Simulation summary

h-boron nitride, B–N defect pair (BN–NB), at the measured lattice, charge -1, spin 1/2, about C1 symmetry, nucleus: B with 3 N at 1.38 to 1.45 Å, 2.49 Å from the atom with the most spin by HSE06 (remark: this charge is never the stable one; in a test radical the isotropic part was over 25% off the all-electron value) → principal ¹¹B hyperfine value (smallest in size) 0.49 MHz, principal ¹¹B hyperfine value (middle in size) -0.89 MHz, principal ¹¹B hyperfine value (largest in size) 7.09 MHz, core-polarization part of the isotropic ¹¹B hyperfine coupling -3.96 MHz
MgO (magnesium oxide), B–Ga defect pair (BMg–GaMg), charge +1, spin 1/2, about Cs symmetry, nucleus: B with 3 O at 1.53 Å and 3 Mg at 2.53 Å, part of the defect and with the most spin by HSE06 (remark: this charge is never the stable one; in a test radical the isotropic part was over 25% off the all-electron value) → principal ¹¹B hyperfine value (smallest in size) 608 MHz, principal ¹¹B hyperfine value (middle in size) 608 MHz, principal ¹¹B hyperfine value (largest in size) 722 MHz, core-polarization part of the isotropic ¹¹B hyperfine coupling -35.4 MHz
wurtzite AlN in P63mc, B on Al's site next to a vacancy of N, charge +2, spin 1/2, about Cs symmetry, nucleus: B with 3 N at 1.52 to 1.53 Å, part of the defect, 3.68 Å from the atom with the most spin by HSE06 (remark: in a test radical the isotropic part was over 25% off the all-electron value) → principal ¹¹B hyperfine value (smallest in size) 1.20 MHz, principal ¹¹B hyperfine value (middle in size) -1.23 MHz, principal ¹¹B hyperfine value (largest in size) -1.30 MHz, core-polarization part of the isotropic ¹¹B hyperfine coupling -0.01 MHz